DFT (r2SCAN) gives the (100) surface of YbBr2 (Pnnm) an ionization potential of 3.8 eV.

DFT-PBEsol gives the (01-2) surface of VSb3O7 (P-1) an ionization potential of 5.9 eV.